First-principles data

EuVNiAs2 (I-4m2) / N12 / V/N 17.4 Å^3/atom
AgHSe (Aem2), +3% biaxial strain in the (100) plane / optB88-vdW / computed minimum vertical band gap 1.831 eV
Rb₂BaPtO₄ (I4̄m2) / r²SCAN / formation energy -1.53 eV per atom
MoCl₃ (R3̄c) / r²SCAN (remark: not the ground state; doubtful: two programs disagree under PBEsol) / maximum spin magnetic moment on a single atom 2.316 μ_B
SrTaNO₂ (P4mm) / r²SCAN / m_h* (harmonic average over directions) 0.510 m₀
KTaF6 (Fm-3m) / HSE06 / bulk modulus B_0 16 GPa
Au₂AgIn₂Sn (P4̄m2), -2.25% biaxial strain in the (001) plane / r²SCAN / a-axis length 4.538 angstrom / cell length c 6.692 angstrom / calculated density 10.24 g/cc / mean NN distance 2.818 angstrom / smallest first-neighbour distance of tin 2.815 angstrom / distance from Sn to its farthest first-shell neighbor 2.815 angstrom
AgScGeO4 (I-4) / r²SCAN+D3(BJ) / mean electronic dielectric constant ε_∞ 3.252 / n_avg (long-wavelength limit, mean over directions) 1.803 / n_e − n_o -0.032
Au₂CrO₂ (P3̄m1), -1% biaxial strain in the (0001) plane / r²SCAN / a-axis length 2.897 angstrom / cell length c 8.879 angstrom / calculated density 12.30 g/cc / mean NN distance 2.080 angstrom / smallest first-neighbour distance of oxygen 1.951 angstrom / distance from O to its farthest first-shell neighbor 1.951 angstrom
InGa₃As₂Sb₂ (R3m) / PBEsol / formation energy -0.17 eV per atom
Ga₃BN₄ (P6₃mc) / r²SCAN / calculated density 5.825 g/cc / mean NN distance 1.720 angstrom / a-axis length 6.059 angstrom / cell length c 4.950 angstrom / average distance between Ga and its 4 nearest neighbours 1.944 angstrom / average distance between B and its 4 nearest neighbours 1.621 angstrom
BaAuGe3 (I4mm) / HSE06 (remark: doubtful: it includes the strain energy of another functional's geometry) / formation energy -0.45 eV per atom
YSeF (Pnma) / SG4 / mean electronic dielectric constant ε_∞ 5.277 / n_avg (long-wavelength limit, mean over directions) 2.297
Ga₃BN₂P₂ (P4̄m2) / PET-OMAD-S (machine-learned potential) / bulk modulus B_0 140 GPa
ordered Sn₀.₅Ge₀.₅ (P6̄m2), -2% uniaxial strain along [0001] / GFN1-xTB (tight binding) / V/N 28.1 Å^3/atom
GaAs (P42/mnm), +3.6% biaxial strain in the (001) plane, other dimensions held / LDA / strain energy per atom 26.80 meV atom⁻¹ / direction-averaged in-plane stress σ_ip (positive for tension) 4.613 GPa
Au₃TaSSe₃ (R3m) / r²SCAN / wavenumber of the lowest-lying optical phonon at the Brillouin zone centre (negative if imaginary) 23.02 1/cm
NbWSbP (Imm2), on the lattice of NbWAsP / PBEsol / λ 0.330 / conduction-electron mean free path at room temperature 8.709 nm
BaSrCrTaO₆ (F4̄3m), at 6 GPa / mTASK (remark: not the ground state) / net spin moment 0.30 Bohr magnetons per atom
ZrTi2Pt3Si3 (P3m1) / PBEsol / V/N 17.3 Å^3/atom
Cr₂MoSi (Ama2) / HSE06 / computed E_gap 0.00 eV
La2OSeF2 (R-3m) / evGW@r²SCAN / computed E_gap 5.37 eV
HfZrPtSe₆ (P3m1), +1% biaxial strain in the (0001) plane, other dimensions held / LDA / density of states within about 0.2 eV of the Fermi energy 0.162 states/eV per atom / strain energy per atom 2.171 meV atom⁻¹ / direction-averaged in-plane stress σ_ip (positive for tension) 1.620 GPa
Pb2CdSSe2 (I4mm) / PBEsol / formation energy -0.50 eV per atom